Simulation summary

La5O4(SeO3)2Br3 [C2/m]; r²SCAN; calculated smallest valence-to-conduction band separation at the same k-point 4.05 eV
orthorhombic FrLa2AgS4 [Cmcm, no. 63]; HSE; calculated smallest valence-to-conduction band separation at the same k-point 2.33 eV; calculated band gap including spin-orbit coupling 2.30 eV; calculated minimum direct band gap with spin-orbit coupling 2.30 eV
tetragonal AgZn2GaO4 [I-42m, no. 121]; HSE; calculated smallest valence-to-conduction band separation at the same k-point 1.94 eV; calculated band gap including spin-orbit coupling 1.60 eV
Ho(NO3)3 [P21/c]; r²SCAN+rVV10 (remark: 4f levels left out); calculated smallest valence-to-conduction band separation at the same k-point 3.90 eV
triclinic KCu2TcCl8 [P-1, no. 2]; r²SCAN+U+rVV10; calculated smallest valence-to-conduction band separation at the same k-point 0.40 eV
tetragonal CrHfVO6 [P42nm, no. 102]; HSE; calculated smallest valence-to-conduction band separation at the same k-point 2.10 eV; calculated band gap including spin-orbit coupling 2.01 eV
Ho2SiAt2 [R-3m]; r²SCAN+rVV10 (remark: 4f levels left out); calculated smallest valence-to-conduction band separation at the same k-point 0.62 eV
cubic KAg3S2 [Fd-3m, no. 227]; HSE; calculated smallest valence-to-conduction band separation at the same k-point 2.33 eV; calculated band gap including spin-orbit coupling 2.32 eV
monoclinic CaFeAs2O7 [P21/c, no. 14]; HSE; calculated smallest valence-to-conduction band separation at the same k-point 2.73 eV
tetragonal DyErO2Br2 [P4mm, no. 99]; r²SCAN+rVV10 (remark: 4f levels left out); calculated smallest valence-to-conduction band separation at the same k-point 4.84 eV
K2SrPbO4 [P2/m]; HSE; calculated smallest valence-to-conduction band separation at the same k-point 2.53 eV; calculated band gap including spin-orbit coupling 2.42 eV; calculated minimum direct band gap with spin-orbit coupling 2.55 eV
trigonal Tl3Cu2CdF9 [P-3m1, no. 164]; HSE; calculated smallest valence-to-conduction band separation at the same k-point 3.25 eV